{"compound": "Tl2BaSn2Te4", "space_group": "C2/m, no. 12", "system": "+1.5% [010] uniaxial strain", "method": "r2SCAN+rVV10", "strain energy per atom [meV per atom]": 1.014, "stress along the uniaxial loading direction (positive for tension) [GPa]": 0.595}